Calculated properties

LAK on r2SCAN geometries gives GaSb (F-43m) with Si on 6.25% of the Sb sites (1.1×10²¹ cm⁻³) (periodic array of neutral dopants, at the undoped r2SCAN+rVV10 lattice, no spin-orbit coupling) (remark: not checked against measurements) an E_V − E_F of 0.381 eV and a Fermi level position below the conduction band minimum of 1.132 eV.